* YMg2Pt9 in P4/mmm: DFT-r2SCAN density of states at the Fermi level 0.80 per eV per atom